Q: What does r²SCAN+rVV10 give for a Si atom (in C5H16NSi2; bonded to N and 3 C) of reacted SiMe3(NHSiMe3) (split into C5H16NSi2 (on N and Si) and CH3 (on Si)) on β-Si$_3$N$_4$ (0001) surface without adsorbates (at a coverage of 0.67/nm²) (remark: the surface is metastable, as it has a lower form; other products may be lower)?
A: The interatomic distance between bonded Si and N atoms is 1.87 Å, the interatomic distance between bonded Si and C atoms is 1.87 Å and the Δz above the uppermost heavy atom of the adsorbate-free surface is 2.6 Å.

Task: estimate the r2SCAN meta-GGA result for Si on Hf's site next to interstitial O in HfO2 (Pca21) (charge -2, at a 3-fold site of O, C1 symmetry, atom: the defect's O, with 1 Si, 2 Hf and 6 O as neighbours).
Answer: highest single-atom vibrational wavenumber with all other atoms frozen 735 1/cm, Einstein wavenumber along the intermediate principal axis (all other atoms fixed) 562 1/cm and lowest principal Einstein frequency of the atom with the rest of the lattice held fixed 348 1/cm

Q: What does LDA on r²SCAN+rVV10 geometries give for a shorted capacitor of polar (Pca21) Hf0.5Zr0.5O2 (111) between Ru(0001) electrodes (6 cation planes thick, ordered alloy, hcp Ru strained to fit the film, abrupt single-domain model, polarization counted from cubic fluorite, with Nb in place of the metal of the electrode's first plane at its top interface, polarized toward the top interface) (remark: not checked against measurements; the film became distorted at an interface)?
A: The modification-induced shift of the top electron barrier height relative to the unmodified interface is -0.72 eV.

Task: estimate the optB88-vdW//rev-vdW-DF2 result for the elementary step Co(PF$_3$)$_3$* → Co(PF$_3$)$_2$* + PF$_3$* on CoSi$_2$(110) with mixed Co/Si termination (remark: the same calculation in rev-vdW-DF2 missed its lab check).
Answer: activation barrier relative to the adsorbed reactant 0.79 eV